DFT results

Within r2SCAN, ZnCdCaP2 (space group P21/m) is found to have a formation energy of -0.8 eV atom⁻¹.

CsAsO<sub>2</sub> (space group #15) was studied in r2SCAN+rVV10, where its formation energy equals -1.6 eV atom⁻¹.

Within r2SCAN, Cu<sub>2</sub>InGaS<sub>4</sub> (space group #121) is found to have a formation energy of -0.7 eV atom⁻¹.

Within r2SCAN, Cs<sub>2</sub>HI<sub>3</sub>Cl<sub>2</sub> (space group #12) is found to have a formation energy of -1.2 eV atom⁻¹.

Within r2SCAN, TiCu<sub>2</sub>P (space group #63) is found to have a formation energy of -0.6 eV atom⁻¹.

Within r2SCAN, Ag3CuS2 (space group I41/amd) is found to have a formation energy of -0.1 eV atom⁻¹.

Within r2SCAN+rVV10, Zr3Ge (space group I-42m) is found to have a formation energy of -0.6 eV atom⁻¹.

Within r2SCANh, BaCa<sub>2</sub>Bi<sub>2</sub> (space group #164) is found to have a formation energy of -1.2 eV atom⁻¹.

K2NiF4-type Rb<sub>2</sub>MgF<sub>4</sub> (space group #139) was studied in r2SCAN, where its formation energy equals -3.4 eV atom⁻¹.

CePtN (space group #129) was studied in r2SCAN, where its formation energy equals -1.1 eV atom⁻¹.

Mg5Sb2Br4 (space group C2) was studied in r2SCAN+rVV10, where its formation energy equals -1.0 eV atom⁻¹.

PbHfO<sub>3</sub> (space group #127) was studied in HSE06, where its formation energy equals -2.5 eV atom⁻¹.

KLiO (space group #194) was studied in r2SCAN+rVV10, where its formation energy equals -1.5 eV atom⁻¹.

Hg<sub>5</sub>O (space group #166) (no spin) was studied in r2SCAN+rVV10, where its formation energy equals -0.1 eV atom⁻¹.

Within PBE, TlGeBr<sub>3</sub> (space group #148) is found to have a formation energy of -0.7 eV atom⁻¹.

Within r2SCAN, Rb3TaO4 (space group Pnma) is found to have a formation energy of -2.4 eV atom⁻¹.

TiPN3 (space group Cc) (no spin) was studied in r2SCAN, where its formation energy equals -1.0 eV atom⁻¹.

Nb<sub>2</sub>Ni<sub>3</sub>Ge (space group #194) was studied in PBEsol, where its formation energy equals -0.4 eV atom⁻¹.

Within PBE, MgAuSb (space group #194) is found to have a formation energy of -0.2 eV atom⁻¹.

Within r2SCAN+rVV10, LaBe<sub>2</sub>Si<sub>2</sub> (space group #139) is found to have a formation energy of -0.4 eV atom⁻¹.

Within r2SCAN, CaSO4 (space group Ama2) (no spin) is found to have a formation energy of -2.4 eV atom⁻¹. Experiment gives CaSO4 (α) a formation enthalpy of -2.4593 eV/atom (single crystal, 298 K).

Mg2PdSb (space group Fm-3m) was studied in PBEsol, where its formation energy equals -0.4 eV atom⁻¹.

Sc<sub>2</sub>Mg<sub>5</sub>Sn<sub>2</sub>C (space group #166) was studied in PBEsol, where its formation energy equals -0.3 eV atom⁻¹.

Within r2SCAN+rVV10, Ac4BiSb3O4 (space group Pm) is found to have a formation energy of -2.5 eV atom⁻¹.

Within HSE06, HgBF<sub>4</sub> (space group #12) is found to have a formation energy of -2.5 eV atom⁻¹.

Be<sub>3</sub>WN<sub>4</sub> (space group #31) was studied in r2SCAN, where its formation energy equals -1.0 eV atom⁻¹.

Within PBEsol, Pt12ZnGa3 (space group Im-3m) is found to have a formation energy of -0.4 eV atom⁻¹.

Within r2SCAN, RhBi<sub>2</sub> (space group #14) is found to have a formation energy of -0.2 eV atom⁻¹.

ScTiN<sub>2</sub> (space group #141) was studied in HSE06, where its formation energy equals -1.9 eV atom⁻¹.

Within r2SCAN+rVV10, CrSeCl (space group Pmmn) is found to have a formation energy of -1.2 eV atom⁻¹.

BaAg<sub>2</sub>Tl (space group #12) was studied in PBEsol, where its formation energy equals -0.2 eV atom⁻¹.

ZnCN<sub>2</sub> (space group #119) was studied in HSE06, where its formation energy equals -0.1 eV atom⁻¹.